{"compound": "tetragonal barium nickel phosphide (BaNi2P2)", "space_group": "I4/mmm", "system": "(1 0 1) slab, 7.5 Å film", "method": "DFT (PBE)", "work function [eV]": 4.03}
{"compound": "tetragonal Fe2PCl", "space_group": "P4mm", "system": "nanosheet, 2 layers", "method": "DFT-LDA", "remark": "doubtful", "work function [eV]": 3.86}
{"compound": "tetragonal strontium copper nickel arsenide (SrCuNiAs2)", "space_group": "I-4m2", "system": "(1 0 0) slab, 6.2 Å film", "method": "DFT-LDA", "work function [eV]": 3.97}
{"compound": "trigonal PtSeTe", "space_group": "P3m1", "system": "nanosheet, 2 layers", "method": "DFT-LDA", "remark": "doubtful", "work function [eV]": 5.37}
{"compound": "hexagonal VB2 (11-20) surface", "system": "9.0 Å film", "method": "r2SCAN meta-GGA", "work function [eV]": 5.21, "measured": "VB2 (P6/mmm): work function 3.95 eV (thermionic constant term, thermionic emission)"}
{"compound": "rhombohedral ordered W0.25Mo0.75 (0001) surface", "space_group": "R-3m", "system": "5.5 Å film", "method": "DFT-LDA", "work function [eV]": 3.89}
{"compound": "monoclinic ruthenium cobalt silicide (RuCoSi2)", "space_group": "P21", "system": "(0 0 1) slab, 13.7 Å film", "method": "DFT (PBE)", "work function [eV]": 4.59}
{"compound": "monoclinic Ca6AuMg intermetallic", "space_group": "C2/m", "system": "(1 0 0) slab, 5.9 Å film", "method": "DFT (PBEsol)", "work function [eV]": 1.66}
{"compound": "Cr", "space_group": "Im-3m", "system": "(110) surface, 10.0 Å film", "method": "DFT (PBE)", "remark": "doubtful", "work function [eV]": 3.85, "measured": "Cr (α, bcc, Im-3m): work function 4.5 eV"}
{"compound": "strontium germanide (SrGe2)", "system": "thin (11-20)-oriented layer, about 8 Å thick, with Na for the outermost Sr", "method": "DFT (PBE)", "work function [eV]": 4.06}
{"compound": "PbSi2Ge3", "space_group": "I-4m2", "system": "(100) surface, 6.2 Å film", "method": "DFT-LDA", "work function [eV]": 4.46}
{"compound": "Al2PbGeI2", "space_group": "P3m1", "system": "sheet, 2 layers", "method": "PBE+D3", "remark": "doubtful", "work function [eV]": 3.84}
{"compound": "orthorhombic magnesium nickel carbide (Mg3NiC4)", "space_group": "Immm", "system": "(0 1 0) slab, 10.8 Å film", "method": "DFT (PBEsol)", "work function [eV]": 3.86}
{"compound": "RuRhAl2 intermetallic", "system": "thin (110)-oriented layer, about 10 Å thick, with Ti for the outermost Al", "method": "vdW-DF-cx", "work function [eV]": 4.50}
{"compound": "CaAg", "space_group": "Cmcm", "system": "(001) surface, 4.6 Å film", "method": "r2SCAN meta-GGA", "work function [eV]": 3.08}
{"compound": "hexagonal CoCu intermetallic", "space_group": "P-6m2", "system": "(11-20) slab, 6.2 Å film", "method": "DFT (PBE)", "work function [eV]": 4.50}